Computed values

Crystal & Symmetry & Case & Functional & Remark & Result \\
\hline
Bi1 Mg1 Zn1 & C2/m, monoclinic & two-dimensional crystal, 2-layer slab & HSE06+D3(BJ) & - & work function φ 4.0 eV \\
Al1 In1 N4 Sc2 & Pm, monoclinic & - & DFT (PBEsol) & - & volume per atom 13 Å³ per atom \\
Ge2 La1 Mn1 Nb1 & I4̄m2, tetragonal & - & HSE06 hybrid DFT & - & net magnetic moment μ 0.6 Bohr magnetons per atom \\
Ga2 In1 N4 Sc1 & C2/m, monoclinic & (010)-oriented surface, d_slab = 6.3 Å & DFT-LDA & doubtful: it includes the strain energy of another functional's geometry & surface energy 1.9 J/m^2 \\
Au2 C3 S2 Se1 & P1̄, triclinic & - & DFT (PBEsol) & - & average distance from Se to the nearest atom 1.932 Å \\
B1 Ca3 O3 P1 & P6₃/mmc, hexagonal & aluminum incorporated on the boron sublattice (Al(B)), 1/6 substitution & DFT (PBEsol) & - & substitution energy E_sub 1.7 eV \\
Ba3 In1 O1 & R3̄m, rhombohedral & tin incorporated on the indium sublattice (Sn(In)), 1/7 substitution & r2SCAN meta-GGA & - & density of states within about 0.4 eV of the Fermi energy 0.689 states/eV per atom \\
Ga4 Sc1 Zr1 & F4̄3m, cubic & titanium incorporated on the zirconium sublattice (Ti(Zr)), 1/4 substitution & DFT (PBEsol) & - & substitution energy E_sub 0.7 eV \\
As1 S2 & P2₁, monoclinic & - & DFT-LDA & doubtful: it includes the strain energy of another functional's geometry & heat of formation -0.2 eV per atom \\
As1 Ga3 In1 Sb3 & R3m, rhombohedral & - & DFT (PBEsol) & - & K_0 51 GPa \\
Cr1 Rh3 & - & thin (100)-oriented layer, ≈8 Å thick, Cr → V substitution at the outermost Cr sites & DFT (PBEsol) & - & net magnetic moment μ 0.2 Bohr magnetons per atom \\
In5 Pt1 Y3 & P6̄2m, hexagonal & (101̄0)-oriented surface, d_slab = 12.8 Å & HSE06 hybrid DFT & - & computed band gap 0.0 eV \\
In1 Sb1 Sn1 & P3m1, trigonal & magnesium incorporated on the indium sublattice (Mg(In)), 1/9 substitution & optB88-vdW & doubtful: it includes the strain energy of another functional's geometry & substitution energy E_sub -0.2 eV \\
CuB2C8N8 & - & P substituting for N (site 1 of 3) in a sheet, 1 in 8 & DFT (PBEsol) & doubtful & VBM depth below vacuum 6.7 eV \\
ordered CdSe₀.₁₂₅Te₀.₈₇₅ & R3m, rhombohedral & - & DFT (PBEsol) & - & K_0 42 GPa \\
Ni2 Pd1 Zn3 & P4/mmm, tetragonal & (110)-oriented surface, d_slab = 7.8 Å & r2SCAN meta-GGA & - & computed band gap 0.0 eV \\